Calculated properties

Calculations on a (10-10) slab of hexagonal Mg₃MnH₇ (P6₃/mmc) (terminated by Mg₂H₃ over 4 H) with r2SCAN yield a tensile surface stress averaged over directions of 1.0 N/m.
With HSE06, we obtain for the N_O defect in monoclinic SrCuSbOSe₂ (P2₁/m) a transition level above valence band (0/-1) of 0.06 eV and a transition level below conduction band (0/-1) of 1.81 eV.